We ran r2SCAN ΔSCF on r2SCAN+rVV10 geometries on a surface Ga atom (bonded to 4 O, and to O of the adsorbate; 1.9 Å below the adsorbate-free surface's top heavy atom) beside intact adsorbed Si(OEt)4 on bare amorphous InGaZnO4 (coverage 0.86 per nm²) (remark: its lab check passed, but had no case like this; one small patch, and a learned potential made the glass; its calibration, in a metal, may not carry over; at best metastable, as a reacted form is lower) and found that its binding energy E_b of the gallium 2p3/2 level with respect to the vacuum level of the surface without adsorbates (calibrated to one measured line) is 1123.28 eV.